[r²SCAN+rVV10] non-crystalline SiO2 with 4.1 surface OH groups per square nanometer, reaction O-H* + HfCpCl3 → O-Hf(C5H5)Cl2* + HCl (HfCpCl3 = trichloro(cyclopentadienyl)hafnium) at a full inhibitor layer of acetic acid (bound by AcOH + OH* → C2H3O2* + H2O; 3.4 per nm²), less one molecule per cell,, lateral cell area: 1.45 nm² (remark: not checked against measurements; one patch of a glass that a learned potential made; the slab has a lower form): transition-state energy (relative to the separated reactants) = -0.26 eV, activation barrier (from the adsorbed state) = 0.68 eV, shift of the transition-state energy by the inhibitor (inhibited less uninhibited surface, each at its best site) = 0.16 eV, reaction energy (from the separated reactants to the adsorbed products) = -0.47 eV, reaction energy (from the separated reactants to the separated products) = -0.12 eV
[LC-ωPBE-D3(BJ)/SMD//B3LYP-D4] the aqueous cleavage of the Si-N bond of Si(NH2)2(OH)-N(SiH3)2 (a cluster model of silicon nitride) by HF, 3 further explicit waters, etchant at 1 mol/L, associative path (remark: this method missed its lab check; probably overstates the barrier, as another protonated group would leave first; another path, with a much lower barrier, may be taken instead; ωB97M-V's Si-N barriers are far below those from measured etch rates): Gibbs energy barrier at 25 °C (largest rise from the reactants or any minimum reached first) = 71.5 kJ/mol, log10 of the Eyring rate per bond in s⁻¹ (25 °C, 1 mol/L of etchant) = 0.3
[transition-state theory on rev-vdW-DF2//r²SCAN+rVV10] pristine C54-TiSi2(001), reaction [C4H7O]* + Ru(tmm)(CO)3 → [C4H7O]Ru(tmm)(CO)2* + CO (Ru(tmm)(CO)3 = tricarbonyl(trimethylenemethane)ruthenium) at a full inhibitor layer of butanal (bound by butanal → C4H7O* + H*; 3.8 per nm²), less one molecule per cell,, 1.57 nm² supercell, gas pressure 10 Pa (remark: not checked against measurements; a spectator ligand has slipped on or left its metal; the slab has a lower form; with estimated vibrations): log10 of the net rate per site in s⁻¹, ignoring competing reactions (150 °C) = -16.4, log10 of the net rate per site in s⁻¹, ignoring competing reactions (250 °C) = -13.6, log10 of the net rate per site in s⁻¹, ignoring competing reactions (350 °C) = -11.7
[one-shot HSE06 on r²SCAN+rVV10 orbitals and geometries] free-standing rutile (P42/mnm) TiO2(001) slab with 10 cation layers, 2×2 in-plane cell, uptake of 4 NH3 per face per 84 Å² (remark: not checked against measurements; sensitive to the arrangement of H; one-shot gaps come out too wide in this compound; the k-mesh can miss a band edge): electron affinity (from the bulk band edge, mean of both faces) = 0.84 eV
[r²SCAN+rVV10] amorphous-phase Ta2O5, reaction Ta-O + H2 → Ta-H + H-O of one molecule with one Ta-O bond, one bond selected for low TS and product energies, r = 1.98 Å, CN(attacked Ta) = 5 O, CN(leaving O) = 2 Ta, angle at the leaving atom 105° (remark: a learned potential made the glass): zero-point correction to the energy of the molecule beside the bond before it reacts (relative to the free gas and the empty glass) = 0.14 eV
[HSE06 on r²SCAN+rVV10 geometries] Hf0.5Zr0.5O2:Ca (3.12 cat%) in the monoclinic P21/c phase with compensating V_O on 1.56% of sites, polar-phase (001) in-plane lattice, ε∥ = 0%, this phase in its lowest-energy epitaxial orientation, single quasirandom Zr16Hf15CaO63 supercell (remark: not checked against measurements): highest filled level relative to the polar Pca21 film's (aligned at the anions) = -0.06 eV, lowest empty level relative to the polar Pca21 film's (aligned at the anions) = 0.18 eV
[DFT-r2SCAN] amorphous In-Ga-Zn oxide (In:Ga:Zn = 2:1:2), O atom (bonded to 1 In, 1 Ga and 2 Zn; 2.94 Å from the defect) at an O vacancy holding one H (charge +1; as H on metal; the missing O was bonded to 1 In and 2 Ga; nearest metals Ga at 2.1 Å, Ga at 2.4 Å, In at 2.7 Å, Zn at 3.2 Å and Zn at 3.2 Å) (remark: such values missed their lab check; a learned potential made the glass): quadrupole coupling C_Q of ¹⁷O = 3.47 MHz, field-gradient asymmetry η = 0.75
[r²SCAN+rVV10] amorphous Si3N4 with 4.3×10¹⁴ cm⁻² NH2 and 4.3×10¹⁴ cm⁻² NH, reaction Ru(cymene)(chd) → Ru(cymene)* + chd (Ru(cymene)(chd) = (1,3-cyclohexadiene)(p-cymene)ruthenium), lateral cell area: 1.16 nm² (remark: not checked against measurements; its edge-sharing tetrahedra may be unusually reactive; one patch of a glass that a learned potential made; the slab has a lower form): reaction energy (from the separated reactants to the adsorbed products) = 1.96 eV, reaction energy (from the separated reactants to the separated products) = 2.42 eV, reaction energy (from the separated reactants to the separated products, with the surface annealed) = 1.53 eV, desorption energy of the gaseous product = 0.46 eV
[RPBE//r²SCAN+rVV10] Si(001) 2×1 surface without co-adsorbates, reaction H* + H* → H2(g) (recombinative desorption) at the two atoms of one dimer (Si-H and Ge-H), 2.36 nm² slab cell (remark: not checked against measurements; other bonds change too; the surface rearranged as it relaxed): reaction energy (to the separated products) = 1.17 eV, reaction energy (to the adsorbed products, before desorption) = 1.19 eV, desorption energy of the gaseous product = -0.02 eV
[r²SCAN-D4//ωB97X-D3(BJ)] dissociative electron attachment to gas-phase IrBr(CO)2 yielding Ir(CO)2⁻ + Br (remark: not checked against measurements): thermochemical threshold energy at 0 K = 1.41 eV
[B2GP-PLYP-D3(BJ)//ωB97X-D3(BJ)] gaseous Ni(CO)2(CNMe), name: dicarbonyl(methyl isocyanide)nickel (remark: not checked against measurements; the double hybrid and the other functionals disagree; an electronic state is unsure): vertical ionization energy = 8.95 eV
[harmonic transition-state theory on rev-vdW-DF2] dissociation step *CH3N(CH)CH2 → *CH3NCH + *CH2 on the (110) facet of IrAl terminated by both Al and Ir (remark: this method missed its lab check on barriers): log10 of the forward rate constant in s⁻¹ (200 °C) = 1.4, log10 of the forward rate constant in s⁻¹ (300 °C) = 3.4, log10 of the forward rate constant in s⁻¹ (400 °C) = 4.8, log10 of the backward rate constant in s⁻¹ (300 °C, per site at unit coverages) = 5.1
[r²SCAN-D4//ωB97X-D3(BJ)] the gas-phase dissociative ionization e⁻ + InCl(OH2) → InCl + H2O⁺ + 2 e⁻ (remark: not checked against measurements): thermochemical threshold energy at 0 K = 12.75 eV
[transition-state theory on rev-vdW-DF2//r²SCAN+rVV10] bare Si(100)-p(2×2) buckled-dimer surface, etch step CF4(g) → CF3 (on 1 Si) + F (on 1 Si) (CF4 breaking its C-F bond), lateral cell area of 1.18 nm² (remark: not checked against measurements; a lower path may exist): log10 of the rate of crossing the barrier in s⁻¹ (from the gas at 1 Torr, per free site, 25 °C) = -12.4, log10 of the rate of crossing the barrier in s⁻¹ (from the gas at 1 Torr, per free site, 250 °C) = -5.8, log10 of the rate of crossing the barrier in s⁻¹ (from the gas at 1 Torr, per free site, 600 °C) = -2.0, log10 of the rate constant of crossing the barrier in s⁻¹ (from the adsorbed state, 25 °C) = -4.8, log10 of the rate constant of crossing the barrier in s⁻¹ (from the adsorbed state, 250 °C) = 2.6
[HSE06-D3(BJ) on r²SCAN+rVV10 geometries] parallel bilayer of InSe in AbbA AbbA stacking, ε_biaxial = -4%, registry given bottom first, anions in caps (remark: not checked against measurements; sensitive to the layer spacing, which this method didn't relax): energy relative to AbbA BccB stacking = 117.17 meV per unit cell
[DFT-PBEsol] carbon at the Σ11 [1-10](332) symmetrical tilt grain boundary in body-centered cubic molybdenum, areal solute density 1.07 atoms/nm² (remark: the same calculation in r2SCAN missed its lab check): segregation energy from its most stable site in bulk Mo (negative if bound) (most stable site) = -2.15 eV
[r²SCAN on r²SCAN+rVV10 geometries] amorphous-phase MgSiO3, reaction Si-O + H2O → Si-OH + H-O of one molecule with one Si-O bond, minimum over the sampled bonds of this type (remark: barely checked against measurements; a learned potential made the glass; probably about 0.2 eV too low, to judge by coupled cluster on molecules; the search is unsure in glasses with a metal; the attacked bond doesn't fully break): transition-state energy (relative to the free gas and the empty glass) = 0.13 eV
[r²SCAN+rVV10] atomic F adsorbed on bare NiSi(010), in the setting Pnma, whose b is the shortest axis, surface coverage 0.89 /nm² (remark: the thin slab distorts; the surface is metastable, as it has a lower form): shortest bond from adsorbate F to surface Si = 1.61 Å
[transition-state theory on rev-vdW-DF2//r²SCAN+rVV10] non-crystalline Al2O3 with 7.2 surface OH groups per square nanometer, 1,2-ethanedithiol adsorbed, lateral cell area: 1.11 nm² (remark: not checked against measurements; one patch of a glass that a learned potential made; the slab has a lower form): Arrhenius activation energy of molecular desorption (250 °C) = 0.88 eV, log10 of the rate constant of molecular desorption in s⁻¹ (150 °C) = 7.5, log10 of the rate constant of molecular desorption in s⁻¹ (250 °C) = 9.5, log10 of the rate constant of molecular desorption in s⁻¹ (350 °C) = 10.9, log10 of the rate constant of molecular desorption in s⁻¹ (450 °C) = 11.8
[harmonic transition-state theory on RPBE//rev-vdW-DF2] ring cleavage of surface-bound cyclo[C(CH)CH(O)CHCCCH] to give the open-chain species CHCCHCCCHCHO* on Ru(10-11): log10 of the forward rate constant in s⁻¹ (200 °C) = 4.0, log10 of the forward rate constant in s⁻¹ (300 °C) = 5.7, log10 of the forward rate constant in s⁻¹ (400 °C) = 7.0, log10 of the backward rate constant in s⁻¹ (300 °C) = -2.9
[r²SCAN+rVV10] a free-standing (-101) film of 8 cation layers cut from monoclinic (P21/c) HfO2, with 1 × (O added as a peroxide) on each face per 35 Å² cell (remark: not checked against measurements; the k-mesh can miss a band edge): electron affinity (from the bulk band edge, mean of both faces) = 3.81 eV
[PBE0-D3(BJ)] the gas-phase reaction Si(allyl)Me3 → SiMe3 + allyl (remark: not checked against measurements): bond dissociation enthalpy at 298 K = 301.3 kJ/mol, reaction entropy at 298 K and 1 bar = 167 J/(mol K)
[LAK + Landauer transport] the bcc W(110) / 7 F atoms per nm² / fcc Cu(111) junction, listed from the bottom up, matched at 14:18 surface cells, strained by up to 1.3%, each crystal's close-packed rows turned from the last one's by 6° (remark: the same calculation in r2SCAN missed its lab check on sharp joins of pure metals; an idealized interface; a lower structure may exist): specific resistance = 2.39 fΩ m², mean electron reflection probability (incident from the lower W) = 59.8 %, mean electron reflection probability (incident from the upper Cu) = 74.8 %, Landauer conductance per area = 0.2816 ×10¹⁵ S/m²
[r²SCAN-D4//ωB97X-D3(BJ)] gaseous TaHCl3⁻, triplet, anion of: trichlorohydridotantalum (remark: the singlet is spin-contaminated, so the true gap is probably about twice this): electronic energy of the singlet relative to the triplet = 0.31 eV